formula	space group	case	theory	calculated min. direct gap [eV]
monoclinic Ba₂CN₂BrI	Cm	at 6 GPa	PBEsol	3.821